Crystal; Symmetry; Method; Result
anatase-type ZrO2; -; r2SCAN meta-GGA; "effective mass of electrons in the (001) plane 0.49 mₑ; electron mass parallel to the c-axis 2.4 mₑ"
C5H8NO4Tl; P21; r²SCAN+rVV10; "electron effective mass along the b axis 0.90 mₑ; electron effective mass along a 1.1 mₑ"
Ac2GeI2; P-3m1; r²SCAN+rVV10; "effective mass of electrons in the (001) plane 0.31 mₑ; electron mass parallel to the c-axis 1.1 mₑ"
Ba3ZrTa4O15; P4/mbm; r2SCAN meta-GGA; "effective mass of electrons in the (001) plane 3.0 mₑ; electron mass parallel to the c-axis 0.39 mₑ"
orthorhombic FeWO4; Cmmm; r²SCAN+U; "electron mass parallel to the c-axis 1.4 mₑ; electron effective mass along a 1.9 mₑ; electron effective mass along the b axis 5.1 mₑ"
Sm2Te4O11; C2/c; r2SCAN meta-GGA; "m_e* (14° from [001]) 1.1 mₑ; electron effective mass along the b axis 3.0 mₑ; m_e* (14° from a*) 3.9 mₑ"
tetragonal RbAg2PO4; I-42m; r2SCAN meta-GGA; "effective mass of electrons in the (001) plane 0.39 mₑ; electron mass parallel to the c-axis 0.47 mₑ"
C6H3CsN2O6; P-1; r²SCAN+rVV10; "electron effective mass at 2° from [111] 1.6 mₑ; electron effective mass at 13° from [01−1] 6.5 mₑ; electron effective mass m_e* at 7° from a 22 mₑ"